Calculated properties

Calculations on an O atom (neighbours Zn at 2.05 Å (which has 4 O), In at 2.08 Å (5 O), In at 2.12 Å (5 O), In at 2.23 Å (5 O); 4.55 Å from the defect) at an O vacancy holding one H (charge 0; as H on metal; the missing O was bonded to 1 In, 2 Ga and 1 Zn; nearest metals Ga at 1.8 Å, Zn at 2.1 Å, In at 2.3 Å, Ga at 2.4 Å and In at 3.3 Å) in amorphous InGaZnO4 with HSE06 on r²SCAN geometries (remark: a learned potential made the glass; it may ionize in a larger cell; this form is never the stable one in HSE06) yield a s-channel spin population in the atom's projector augmented-wave sphere of 0.012 electrons and a p component of the local spin magnetization in the PAW sphere of 0.052 electrons.
Calculations on an O atom (neighbours Ga at 1.83 Å (which has 4 O), Ga at 1.83 Å (3 O), Zn at 1.97 Å (4 O); 2.88 Å from the defect) at an O vacancy (charge +1; the missing O was bonded to 2 Ga and 1 Zn; nearest metals Ga at 1.9 Å, Zn at 2.5 Å, Zn at 2.9 Å, Ga at 3.2 Å and Ga at 3.5 Å) in amorphous ternary oxide containing gallium and zinc in a mole ratio of 2 to 1 with HSE06 on r²SCAN geometries (remark: a learned potential made the glass; this form is never the stable one in HSE06) yield a s-channel spin population in the atom's projector augmented-wave sphere of 0.009 electrons and a p component of the local spin magnetization in the PAW sphere of 0.064 electrons.
Calculations on an O atom (neighbours Ga at 1.85 Å (which has 3 O), Ga at 1.93 Å (5 O), Zn at 2.10 Å (4 O), Zn at 2.20 Å (4 O); 2.34 Å from the defect) at an O vacancy with one H 2.4 Å away (charge 0; as H on metal; the missing O was bonded to 1 Ga and 3 Zn; the metals nearest to the vacant site are Ga at 1.7 Å, Zn at 2.1 Å, Zn at 2.1 Å, Zn at 2.5 Å and Ga at 3.2 Å) in amorphous Ga-Zn oxide (Ga:Zn = 1:5) with r2SCAN (remark: a learned potential made the glass; this form is never the stable one in HSE06) yield a s-channel spin population in the atom's projector augmented-wave sphere of 0.007 electrons and a p component of the local spin magnetization in the PAW sphere of 0.066 electrons.